First-principles data

With r²SCAN, we obtain for TlBiSe₂ (R-3m, no. 166) (element: Se) a mean Se 3d5/2 core-level shift due to screening of 0.06 eV.